Formula & Space group & Case & Theory & Surface energy [J/m²] \\
\hline
HfAsSe & Immm & (011) surface & r²SCAN+rVV10 & 0.73 \\